Simulation summary

Crystal	Symmetry	System	Theory	Result
Th5Ge3	P63/mcm	(10-12) facet	r2SCAN+rVV10	specific surface energy 1.4 J/m²
Na4WO5	P-1	-	HSE06 hybrid DFT	calculated VBM–CBM gap 5.0 eV
Ni7Ge4	Imm2	-	r2SCAN meta-GGA	G 60 GPa; E 162 GPa
BaV2N4	P-31m	-	r2SCAN meta-GGA	V/N 16 Å³ per atom